Computed values

SCAN gives orthorhombic AlIn2BP4 (Amm2) (remark: doubtful: it includes the strain energy of another functional's geometry) a formation energy of -0.22 eV per atom.